First-principles data

fluorite-type Al2Cu [Fm-3m], (110) surface, 6.1 Å film by DFT-LDA → work function 4.62 eV
Hf2SSe3 [Pm], sheet, 1 layer by DFT-LDA → electron affinity 5.30 eV
bcc iron(001), 11.3 Å film by GGA-PBE → surface energy 2.55 J/m²; vs experimental value: Fe (δ, Im-3m): mean surface energy = 1.91 J/m² (at melting point, in argon, zero creep)
orthorhombic Co2Ni3(001) [Immm], 12.2 Å film by PET-OMat-S (machine-learned potential) → surface energy 2.64 J/m²